Calculated properties

Al<sub>2</sub>Si<sub>2</sub>Yb (11-20) (P-3m1), t<sub>film</sub> = 12.4 Å
functional: HSE
calculated electronic band gap: 0.00 eV

CdMgO<sub>6</sub>Sn<sub>4</sub> (Cm), neutral Sn vacancy (V<sub>Sn</sub>) (site 4 of 4), simulation box of 36 atoms
functional: DD-PBE0
remark: doubtful
calculated widest band gap in the vicinity of the Fermi level: 1.508 eV

CaGaSn (P6<sub>3</sub>/mmc), neutral Ca vacancy (V<sub>Ca</sub>) (next to 6 Sn), 36-site supercell, all Δμ = 0 relative to the elemental phases
functional: r²SCAN
energy of formation: 2.31 eV

TbNi2Ge2 (I4/mmm)
functional: CHGNet 0.3.0 (machine-learned potential)
cell volume per atom: 16.2 Å3/atom